Formula & Space group & Case & Functional & Result \\
\hline
CdPbHg4Zn2Te8 & Cm & - & r2SCAN meta-GGA & cell volume per atom 33.8 Å³ per atom \\
Ni₆AlS₂ & I4mm & - & DFT (PBEsol) & E_form -0.46 eV/atom \\
chalcopyrite-type CuPN₂ & - & - & HSEsol & calculated minimum direct band gap 3.701 eV; median energy of optical excitations 9.973 eV \\
LaYTa₂O₈ & C2 & (001) biaxial strain, ε = -1% & HSE06@PBE & calculated minimum direct band gap 6.031 eV \\
BaRhO₆Br & P312 & - & MACE-MPA-0 (machine-learned potential) & E_form -0.97 eV/atom \\
ScB₆As₇ & R3 & - & r2SCAN meta-GGA & bulk modulus 113 GPa \\
TaMn₄Au & F4̄3m & - & WC & density of states within about 0.2 eV of the Fermi energy 1.258 states/eV per atom; near-EF spin polarization 52.76 %; maximum local spin moment 0.423 μ_B \\
laitakarite (Bi₄Se₃) & - & +1.2% [112̄0] uniaxial strain & r2SCAN+D3(BJ) & strain energy 0.737 meV/atom; uniaxial stress (+ tensile, − compressive) 0.640 GPa \\